DFT results

At the SCAN level, BaSr3O4 (space group Pm-3m) (remark: doubtful: it includes the strain energy of another functional's geometry) shows a mixing enthalpy with respect to Fm-3m BaO and Fm-3m SrO of 49.58 meV/atom.
According to PBEsol, BaSrO2 (space group P4/mmm) (remark: doubtful: the cell and its end members may not have kept one structure) has a mixing enthalpy with respect to Fm-3m BaO and Fm-3m SrO of 46.31 meV/atom.